First-principles data

V10Mn (C2/m) by r2SCAN+rVV10 -> volume 12.8 Å³ per atom